Calculated properties

Q: What does a collision-limit estimate on PBE0-D3(BJ) give for the gas-phase reaction In(mmp) → In + mmp (mmp: 1-methoxy-2-methyl-2-propoxo) (remark: not checked against measurements; spin-orbit coupling is treated only roughly)?
A: The maximum possible log10 k∞ at 200 °C, k∞ in s⁻¹ is -21.6, the maximum possible log10 k∞ at 300 °C, k∞ in s⁻¹ is -14.9 and the maximum possible log10 k∞ at 400 °C, k∞ in s⁻¹ is -10.2.

Task: estimate the ωB97M-V//ωB97X-D3(BJ) result for the gas-phase dissociative electron attachment e⁻ + CoFCl2 → CoCl2⁻ + F (remark: not checked against measurements).
Answer: minimum energy thermochemically required for the reaction at 0 K 0.10 eV

Task: estimate the PBEsol ΔSCF on r2SCAN+rVV10 geometries result for a Cl atom (in C2H6ClSi; bonded to Si, and to Ni of the surface) of reacted SiMe2Cl2 (split into C2H6ClSi (on Ni and Si) and Cl (on Si)) on bare (010) surface of NiSi (space group Pnma, b < a and b < c) (adsorbate coverage of 0.89 per nm²) (remark: its lab check passed, but had no case like this; the thin slab distorts; the surface is metastable, as it has a lower form; other products may be lower).
Answer: Cl 2p3/2 core-level binding energy relative to EF (calibrated against one experimental peak) 199.39 eV

Q: What does a collision-limit estimate on ωB97M(2)//PBE0-D3(BJ) give for the gas-phase reaction Sn(tBu)(NMe2)3 → Sn(NMe2)3 + tBu (remark: not checked against measurements)?
A: The maximum possible log10 k∞ at 200 °C, k∞ in s⁻¹ is -4.8, the maximum possible log10 k∞ at 300 °C, k∞ in s⁻¹ is -0.4 and the maximum possible log10 k∞ at 400 °C, k∞ in s⁻¹ is 2.7.

Task: estimate the r2SCAN ΔSCF on r2SCAN+rVV10 geometries result for a surface Ti atom (bonded to H and 8 Si, and to Si of the adsorbate; level with the adsorbate-free surface's top heavy atom) beside intact adsorbed trisilylamine on bare C54-TiSi2(001) (coverage 0.64 per nm²) (remark: its lab check passed, but had no case like this; the thin slab distorts; the surface is metastable, as it has a lower form; at best metastable, as a reacted form is lower; a bond of the surface opens).
Answer: titanium 2p3/2 core-electron binding energy shift (ΔCEBE) from the same level in the substrate 0.48 eV, initial-state part of BE(Ti 2p3/2) − BE(substrate Ti 2p3/2) 0.78 eV and Ti 2p3/2 final-state shift vs. the substrate line -0.30 eV

Task: estimate the r2SCAN meta-GGA result for an In atom (bonded to 7 O; 2.61 Å from the defect) at an O vacancy holding two H (charge +2; as one H on metal and a hydroxyl; the missing O was bonded to 1 In and 2 Ga; nearest metals Ga at 1.6 Å, In at 2.1 Å, Ga at 2.7 Å, Ga at 3.0 Å and In at 3.2 Å) in amorphous indium gallium oxide with an atomic In:Ga ratio of 1:1 (remark: not checked against measurements; a learned potential made the glass; without the cell's charged background, about 0.2 eV higher per unit of positive charge; with the core hole its sign may differ).
Answer: initial-state contribution to the In 1s binding energy shift from the average over In atoms in the defect-free film 0.07 eV and initial-state contribution to the In 1s binding energy shift, referenced to the same atom with no defect present 0.27 eV

Q: What does r2SCAN+rVV10 give for a rutile TiO2 supercell (8 formula units) with 1 S substituting for O (stress-free, space group Cm) (remark: not checked against measurements)?
A: The average Ti–ligand bond length is 1.945 Å, the min. Ti bond length is 1.823 Å, the Ti effective coordination number is 5.2, the largest deviation of Ti from its ideal lattice site is 0.34 Å, the largest deviation of O from its ideal lattice site is 0.16 Å and the largest deviation of S from its ideal lattice site is 0.12 Å.

Task: estimate the ωB97M-V/SMD//B3LYP-D4 with 12 explicit outer waters plus a DLPNO-CCSD(T) correction found without them result for the reaction [Zn(H2O)6]²⁺ + CH3S⁻ ⇌ [Zn(CH3S)(H2O)4]⁺ + 2 H2O in aqueous solution (ligand, in any protonation state: methanethiolate) (remark: the same calculation in ωB97M-V/SMD missed its lab check; the method's mean absolute error on like measurements is 2.3 log units; a structure keeps a stray imaginary mode).
Answer: base-10 logarithm of the binding constant K at 25 °C 8.8

Task: estimate the r2SCAN+rVV10 result for tetragonal (P42/nmc) Hf0.5Zr0.5O2:Ba with Ba at a cation-site fraction of 9.38% and compensating V_O at an O-site fraction of 4.69% (no applied stress, one SQS realization with cell contents Zr15Hf14Ba3O61) (remark: not checked against measurements; the tetragonal cell is distorted, and is tetragonal only on average).
Answer: mean electronic dielectric constant 4.82

Q: What does LAK on r2SCAN geometries give for an O atom (bonded to 4 Zn; 3.17 Å from the defect) at an O vacancy holding two H (charge +2; as one H on metal and a hydroxyl; the missing O was bonded to 4 Zn; nearest metals Zn at 2.0 Å, Zn at 2.3 Å, Zn at 2.3 Å, Zn at 2.3 Å and Zn at 3.5 Å) in amorphous InGaZnO_x (In/Ga/Zn molar ratio 1/1/4) (remark: such values missed their lab check; a learned potential made the glass)?
A: The ¹⁷O NMR quadrupolar coupling parameter C_Q is -3.00 MHz.

Task: estimate the CCSD(T)//ωB97X-D3(BJ) result for the gas-phase EI fragmentation CFI + e⁻ → [CI]⁺ + F + 2e⁻.
Answer: minimum energy thermochemically required for the reaction at 0 K 13.25 eV

Task: estimate the RPBE + defect scattering theory result for Si substituting for Cu in tetragonal CuAl2 [I4/mcm] (remark: not checked against measurements).
Answer: direction-averaged residual resistivity per atomic percent in the dilute limit 2.60 μΩ cm per at.%

Q: What does scalar-relativistic CCSD(T) give for an isolated pair of neutral P and Zn atoms (lowest electronic state found, head-on collision, by centre-of-mass energy) (remark: not checked against measurements)?
A: The turning-point distance for a collision energy of 1 eV is 1.878 Å, the turning-point distance for a collision energy of 3 eV is 1.689 Å, the turning-point distance for a collision energy of 10 eV is 1.439 Å, the turning-point distance for a collision energy of 30 eV is 1.179 Å, the turning-point distance for a collision energy of 100 eV is 0.899 Å and the turning-point distance for a collision energy of 300 eV is 0.690 Å.

Q: What does DFT (PBEsol) give for Zn-doped polar orthorhombic Hf0.5Zr0.5O2 (Pca2₁) with Zn on 6.25% of cation sites and charge-compensating vacancies on 3.12% of O sites (at zero stress, single quasirandom Hf15Zr15Zn2O62 supercell without domain walls, tensor axes: 1 long axis, 3 along P (P = 0 in fluorite)) (remark: not checked against measurements)?
A: The piezo coefficient d33 is -1.2 pm/V, the piezo coefficient d31 is -1.4 pm/V, the piezo coefficient d32 is -2.5 pm/V, the piezo coefficient d15 is -0.1 pm/V, the piezo coefficient d24 is 10.8 pm/V and the d33,f (clamped film, along c) is -2.43 pm/V.

Q: What does DFT (PBEsol) give for NbGa3 [I4/mmm] (r2SCAN structure)?
A: The Fermi velocity averaged over the Fermi surface is 4.87 ×10⁵ m/s.

Task: estimate the DFT (PBEsol) result for the step along [1-10] on the (110) surface of cubic Mo [Im-3m] (unreconstructed monatomic step, vicinal (3 3 -2) surface, terrace width 4.7 Å, Mo atom with coordination number 11 (cutoff 3.25 Å)).
Answer: displacement u⊥ from the bulk lattice site (normal to the vicinal plane, positive outwards) -0.03 Å, average bond length change relative to bulk -1.3 % and centre of the occupied d band (εd − EF) -2.62 eV

Q: What does r2SCAN + T-matrix and Boltzmann transport give for Pt substituting for Ga in zincblende GaAs (defects of charge -1 at 1 × 10²⁰ cm⁻³, no scattering by free electrons or holes) (remark: this method missed its lab check on dopants that give free carriers; the defect's scattering is probably a little low; rough, as its electronic state depends on the k-points; sensitive to a small gap between the defect's levels)?
A: The average phonon-defect relaxation rate 1/τ at 0.5 THz, force-constant change only is 0.090 ns⁻¹, the average phonon-defect relaxation rate 1/τ at 1 THz, force-constant change only is 2.3 ns⁻¹, the average phonon-defect relaxation rate 1/τ at 1.5 THz, force-constant change only is 38 ns⁻¹, the average phonon-defect relaxation rate 1/τ at 2 THz, force-constant change only is 84 ns⁻¹, the average phonon-defect relaxation rate 1/τ at 3 THz, force-constant change only is 55 ns⁻¹ and the average phonon-defect relaxation rate 1/τ at 4 THz, force-constant change only is 11 ns⁻¹.

Q: What does r2SCAN meta-GGA give for polar orthorhombic (Pca21) Hf0.5Zr0.5O2 with Ga on 6.25% of the cation sites and F on 3.12% of the anion sites (stress-free, one quasi-random Hf15Zr15Ga2O62F2 cell, uniform polarization reversal with the polar and spacer layers swapping roles) (remark: the same calculation in r2SCAN+rVV10 missed its lab check; another path to the same state is lower; real films switch at far lower fields)?
A: The intrinsic Ec from the steepest slope of the path (forward) is 12.3 MV/cm and the Ec,int from the path's maximum slope, backward direction is 7.1 MV/cm.

Q: What does DFT (PBEsol) give for the band of the wag of SiH2 bonded to Cl and Ge (one mode per cell) at the reacting site after the step SiH2Cl2(g) → SiH2Cl* + Cl* (at two bonded surface atoms (bare Ge and bare Ge)) on otherwise hydrogen-terminated Si(110) surface (supercell cross-section 1.3 nm²) (remark: not checked against measurements; the product may have lower forms; rough, from few k-points)?
A: The IR band intensity per simulation cell (sum over both field directions parallel to the surface) is 57 km/mol.

Q: What does r2SCAN meta-GGA give for the Al surface vacancy on CsCl-structured OsAl(100) with Al termination (unreconstructed surface, lowest-energy termination) (remark: not checked against measurements; uses lower magnetic states in which it wasn't relaxed)?
A: The E_f^eff at 300 °C (relative to stoichiometric bulk) is 1.25 eV.

Q: What does r2SCAN meta-GGA give for an In atom (bonded to 5 O; 2.66 Å from the defect) at an O vacancy holding two H (charge +2; as one H on metal and a hydroxyl; the missing O was bonded to 3 In; nearest metals In at 2.1 Å, In at 2.2 Å, In at 2.9 Å, Zn at 3.5 Å and In at 3.6 Å) in amorphous indium zinc oxide with an atomic In:Zn ratio of 1:5 (remark: not checked against measurements; a learned potential made the glass; without the cell's charged background, about 0.2 eV higher per unit of positive charge; with the core hole its sign may differ)?
A: The initial-state contribution to the In 1s binding energy shift from the average over In atoms in the defect-free film is 0.12 eV and the initial-state contribution to the In 1s binding energy shift, referenced to the same atom with no defect present is 0.25 eV.

Task: estimate the DFT-LDA result for Sn-doped polar orthorhombic ZrO2 (Pca2₁) with Sn on 12.5% of cation sites (stress-free, single Zr28Sn4O64 special quasirandom structure, lowest-barrier path found without constraints for polarization reversal in 32 formula units) (remark: not checked against measurements; the saddle is unconfirmed).
Answer: ΔEsw (switching barrier) 26.9 meV per formula unit

Task: estimate the HSE06 on r2SCAN geometries result for a Ga atom (bonded to 4 O; 2.56 Å from the defect) at interstitial H (charge -1; as H on metal; nearest metals Zn at 1.6 Å, Zn at 1.8 Å, Ga at 2.6 Å, Zn at 2.7 Å and In at 3.2 Å) in amorphous InGaZnO4 (a-InGaZnO4) (remark: such values missed their lab check; a learned potential made the glass; usually not the lowest form at this charge).
Answer: C_Q(⁷¹Ga) 12.8 MHz

Q: What does transition-state theory on optB88-vdW//r2SCAN+rVV10 give for the reaction [C5H4N]* + Hf(NMe2)4 → NMe2* + [C5H4N]Hf(NMe2)3* (Hf(NMe2)4 = tetrakis(dimethylamido)hafnium) at a full inhibitor layer of pyridine (bound by pyridine → C5H4N* + ½ H2; 4.5 per nm²) on bare TiN(100) (1.78 nm² cell, gas at 10 Pa) (remark: not checked against measurements; from a constrained structure, not a true saddle; with estimated vibrations)?
A: The Arrhenius Ea of the reaction from the adsorbed state at 250 °C is 5.85 eV, the decadic logarithm of the rate coefficient in s⁻¹ for reaction out of the adsorbed state at 250 °C is -48.5 and the log10 of the reaction probability per surface collision at 250 °C is -60.5.